Calculated properties

Task: estimate the DFT-PBE result for In4AlP5 [Imm2].
Answer: d_max from In to its first coordination shell 2.586 Å